monoclinic Al<sub>2</sub>GeS<sub>4</sub> in C2/m by r2SCAN => mean electron effective mass 0.25 m_e
CaB5O7F3 in Cmc21 by r²SCAN + SOC => valence spin splitting 0.00 meV, conduction spin splitting 0.00 meV
La2Th5O13 in R3m by r²SCAN shifted to the HSE06 gap => refractive index at 589 nm (across c) 2.06, refractive index at 589 nm (along c) 2.07
tetragonal IrMo<sub>2</sub>V<sub>5</sub> in I4/mmm by r2SCAN => mean Bader basin volume (V) 10.8 Å³, mean Bader basin volume (Mo) 17.3 Å³, mean Bader basin volume (Ir) 21.7 Å³
rhombohedral Rh<sub>3</sub>Ti<sub>2</sub>Mg<sub>2</sub> in R-3m by r2SCAN => volume 16.6 Å³/atom
orthorhombic AlNb<sub>6</sub>Ta in Cmmm by r2SCAN => states at Fermi level with spin-orbit coupling 1.08 per eV per atom, cohesive energy with spin-orbit coupling 6.24 eV/atom
Ba2PdAl7 in P-4m2 by r2SCAN => nearest neighbours (Al–Al) 2.62 Å, nearest neighbours (Pd–Al) 2.62 Å, nearest neighbours (Ba–Al) 3.46 Å
trigonal Sn<sub>6</sub>AgBa<sub>2</sub> in P-3m1 by r2SCAN => field gradient Vzz (Ba) -0.89 ×10²¹ V/m², field gradient's asymmetry (Ba) 0.00, quadrupole coupling size (Ba) 5.07 MHz, highest NQR line (Ba) 2.54 MHz, field gradient Vzz (Ag) -3.23 ×10²¹ V/m², field gradient's asymmetry (Ag) 0.00